First-principles data

formula; system; functional; remark; ²H quadrupole coupling constant C_Q [MHz]; quadrupole asymmetry parameter η
a-GaZnO (Ga:Zn = 2:1); "H atom (neighbours Zn at 1.63 Å (which has 3 O), Ga at 1.79 Å (4 O); nearest O at 2.39 and 2.60 Å) at an O vacancy holding one H (charge +1; as H on metal; the missing O was bonded to 2 Ga and 2 Zn; nearest metals Zn at 1.9 Å, Ga at 1.9 Å, Zn at 2.4 Å, Ga at 2.4 Å and Zn at 3.4 Å)"; r2SCAN meta-GGA; "such values missed their lab check, which had only other elements; a learned potential made the glass"; 0.071; 0.31
a-InGaZnO (In:Ga:Zn = 1:4:1); "H atom (neighbours Zn at 1.83 Å (which has 3 O), In at 2.00 Å (5 O), Zn at 2.21 Å (4 O); nearest O at 2.62 and 2.67 Å) at an O vacancy holding one H (charge -1; as H on metal; the missing O was bonded to 1 In, 1 Ga and 2 Zn; nearest metals Zn at 1.9 Å, Zn at 2.0 Å, Ga at 2.2 Å, In at 2.2 Å and Ga at 3.4 Å)"; r2SCAN meta-GGA; "such values missed their lab check, which had only other elements; a learned potential made the glass; metals trap two of the electrons, and in HSE06 such forms are almost never as stable as charge +1; includes a lasting rearrangement of the glass"; 0.036; 0.41
amorphous Ga-Zn oxide (Ga:Zn = 1:1); "H atom (of a hydroxyl; nearest O at 1.015 and 1.55 Å; its O has Zn at 2.01 Å (which has 3 O), Ga at 2.03 Å (4 O), Zn at 2.07 Å (4 O)) at interstitial H (charge -1; as a hydroxyl; nearest metals Zn at 2.4 Å, Zn at 2.5 Å, Ga at 2.6 Å, Zn at 2.7 Å and Ga at 2.9 Å)"; LAK on r²SCAN geometries; "such values missed their lab check, which had only other elements; a learned potential made the glass; metals trap two of the electrons"; 0.157; 0.03
a-InZnO (In:Zn = 2:1); "H atom (neighbours Zn at 1.67 Å (which has 4 O), In at 1.86 Å (5 O); nearest O at 2.49 and 2.67 Å) at interstitial H (charge -1; as H on metal; nearest metals Zn at 1.7 Å, In at 1.9 Å, In at 2.7 Å, In at 3.1 Å and In at 3.2 Å)"; HSE06 on r²SCAN geometries; "such values missed their lab check, which had only other elements; a learned potential made the glass; usually not the lowest form at this charge"; 0.068; 0.30
melt-quenched amorphous InGaZnO4 (quench rate 270 K/ps); "H atom (of a hydroxyl; nearest O at 1.005 and 1.62 Å; its O has Zn at 2.04 Å (which has 4 O), In at 2.15 Å (5 O), In at 2.28 Å (4 O)) at interstitial H (charge -1; as a hydroxyl; nearest metals In at 2.4 Å, In at 2.6 Å, Zn at 2.6 Å, Zn at 2.8 Å and Ga at 2.9 Å)"; HSE06 on r²SCAN geometries; "such values missed their lab check, which had only other elements; a learned potential made the glass; it may ionize in a larger cell; metals trap two of the electrons, and in HSE06 such forms are almost never as stable as charge +1; includes a lasting rearrangement of the glass"; 0.183; 0.08
a-InGaZnO (In:Ga:Zn = 2:1:2); "H atom (neighbours Zn at 1.60 Å (which has 3 O), Ga at 1.77 Å (4 O); nearest O at 2.37 and 2.58 Å) at interstitial H (charge -1; as H on metal; nearest metals Zn at 1.6 Å, Ga at 1.8 Å, In at 2.8 Å, In at 3.1 Å and In at 3.3 Å)"; HSE06 on r²SCAN geometries; "such values missed their lab check, which had only other elements; a learned potential made the glass; usually not the lowest form at this charge"; 0.066; 0.42
amorphous In-Ga-Zn oxide (In:Ga:Zn = 10:1:1); "H atom (of a hydroxyl; nearest O at 0.989 and 1.79 Å; its O has In at 2.14 Å (which has 6 O), In at 2.25 Å (6 O), In at 2.30 Å (6 O)) at interstitial H (charge +1; as a hydroxyl; nearest metals In at 2.4 Å, In at 2.6 Å, In at 2.7 Å, In at 2.8 Å and In at 3.1 Å)"; LAK on r²SCAN geometries; "such values missed their lab check, which had only other elements; a learned potential made the glass"; 0.223; 0.06
a-InGaO (In:Ga = 1:1); "H atom (of a hydroxyl; nearest O at 0.995 and 1.54 Å; its O has In at 2.11 Å (which has 5 O), In at 2.18 Å (5 O), In at 2.27 Å (6 O)) at interstitial H (charge -1; as a hydroxyl; nearest metals Ga at 2.3 Å, Ga at 2.6 Å, In at 2.6 Å, Ga at 2.7 Å and In at 2.7 Å)"; LAK on r²SCAN geometries; "such values missed their lab check, which had only other elements; a learned potential made the glass; metals trap two of the electrons, and in HSE06 such forms are almost never as stable as charge +1; includes a lasting rearrangement of the glass"; 0.189; 0.07
amorphous In-Ga oxide (In:Ga = 2:1); "H atom (neighbours Ga at 1.67 Å (which has 4 O), In at 2.06 Å (5 O); nearest O at 2.55 and 2.74 Å; H at 2.26 Å) at an O vacancy holding two H (charge 0; as two H on metals; the missing O was bonded to 1 In and 2 Ga; nearest metals Ga at 1.9 Å, Ga at 2.0 Å, In at 2.5 Å, In at 3.1 Å and In at 3.3 Å)"; LAK on r²SCAN geometries; "such values missed their lab check, which had only other elements; a learned potential made the glass"; 0.075; 0.07
a-InZnO (In:Zn = 1:3); "H atom (neighbours Zn at 1.55 Å (which has 3 O), Zn at 1.74 Å (3 O); nearest O at 2.37 and 2.41 Å) at an O vacancy with one H 3.5 Å away (charge -1; as H on metal; the missing O was bonded to 1 In and 3 Zn; the metals nearest to the vacant site are Zn at 1.5 Å, Zn at 2.0 Å, Zn at 2.1 Å, In at 2.1 Å and In at 3.5 Å)"; HSE06 on r²SCAN geometries; "such values missed their lab check, which had only other elements; a learned potential made the glass; it may ionize in a larger cell; metals trap two of the electrons, and in HSE06 such forms are almost never as stable as charge +1"; 0.066; 0.50
a-InGaZnO (In:Ga:Zn = 2:3:1); "H atom (of a hydroxyl; nearest O at 0.971 and 2.44 Å; its O has Ga at 1.89 Å (which has 4 O), Ga at 2.11 Å (5 O)) at interstitial H (charge +1; as a hydroxyl; nearest metals Ga at 2.4 Å, Ga at 2.5 Å, Ga at 3.2 Å, Ga at 3.2 Å and In at 3.5 Å)"; HSE06 on r²SCAN geometries; "such values missed their lab check, which had only other elements; a learned potential made the glass; includes a lasting rearrangement of the glass"; 0.285; 0.04
a-InZnO (In:Zn = 5:1); "H atom (neighbours In at 1.81 Å (which has 4 O), In at 2.09 Å (5 O); nearest O at 2.42 and 2.65 Å) at an O vacancy holding two H (charge +2; as one H on metal and a hydroxyl; the missing O was bonded to 3 In; nearest metals In at 1.9 Å, In at 2.2 Å, In at 2.7 Å, In at 3.1 Å and In at 3.3 Å)"; LAK on r²SCAN geometries; "such values missed their lab check, which had only other elements; a learned potential made the glass"; 0.051; 0.25
a-InGaZnO (In:Ga:Zn = 1:1:2); "H atom (neighbours Zn at 1.67 Å (which has 3 O), Zn at 1.87 Å (4 O), Zn at 2.01 Å (3 O); nearest O at 2.46 and 2.55 Å) at an O vacancy with one H 2.1 Å away (charge -1; as H on metal; the missing O was bonded to 1 Ga and 3 Zn; the metals nearest to the vacant site are Ga at 1.5 Å, Zn at 1.7 Å, Zn at 1.8 Å, Zn at 2.0 Å and Zn at 3.3 Å)"; LAK on r²SCAN geometries; "such values missed their lab check, which had only other elements; a learned potential made the glass; it may ionize in a larger cell; metals trap two of the electrons, and in HSE06 such forms are almost never as stable as charge +1"; 0.033; 0.72
a-InGaZnO (In:Ga:Zn = 5:1:6); "H atom (of a hydroxyl; nearest O at 0.974 and 2.00 Å; its O has Ga at 1.96 Å (which has 5 O), In at 2.18 Å (6 O), Zn at 2.33 Å (5 O)) at interstitial H (charge -1; as a hydroxyl; nearest metals Zn at 2.4 Å, Zn at 2.4 Å, Zn at 2.4 Å, Ga at 2.6 Å and In at 2.7 Å)"; LAK on r²SCAN geometries; "such values missed their lab check, which had only other elements; a learned potential made the glass; it may ionize in a larger cell; metals trap two of the electrons, and in HSE06 such forms are almost never as stable as charge +1; includes a lasting rearrangement of the glass"; 0.262; 0.04
amorphous In-Zn oxide (In:Zn = 1:2); "H atom (neighbours Zn at 1.67 Å (which has 3 O), Zn at 1.83 Å (3 O); nearest O at 2.87 and 3.06 Å) at an O vacancy holding one H (charge +1; as H on metal; the missing O was bonded to 4 Zn; nearest metals Zn at 1.9 Å, Zn at 1.9 Å, Zn at 2.4 Å, Zn at 3.1 Å and Zn at 3.2 Å)"; r2SCAN meta-GGA; "such values missed their lab check, which had only other elements; a learned potential made the glass"; 0.055; 0.35
amorphous In-Zn oxide (In:Zn = 1:5); "H atom (neighbours Zn at 1.76 Å (which has 2 O), Zn at 1.78 Å (4 O), Zn at 2.12 Å (4 O); nearest O at 2.55 and 2.62 Å) at an O vacancy with one H 2.7 Å away (charge -1; as H on metal; the missing O was bonded to 4 Zn; the metals nearest to the vacant site are Zn at 1.6 Å, Zn at 1.7 Å, Zn at 1.7 Å, Zn at 2.8 Å and Zn at 3.1 Å)"; r2SCAN meta-GGA; "such values missed their lab check, which had only other elements; a learned potential made the glass; metals trap two of the electrons, and in HSE06 such forms are almost never as stable as charge +1"; -0.035; 0.49
a-InGaZnO (In:Ga:Zn = 3:1:1); "H atom (of a hydroxyl; nearest O at 0.983 and 1.90 Å; its O has In at 2.13 Å (which has 5 O), In at 2.16 Å (5 O)) at interstitial H (charge -1; as a hydroxyl; nearest metals In at 2.4 Å, In at 2.7 Å, In at 2.7 Å, In at 3.0 Å and Ga at 3.2 Å)"; LAK on r²SCAN geometries; "such values missed their lab check, which had only other elements; a learned potential made the glass; the structure isn't a minimum in HSE06; it may ionize in a larger cell; metals trap two of the electrons, and in HSE06 such forms are almost never as stable as charge +1"; 0.242; 0.06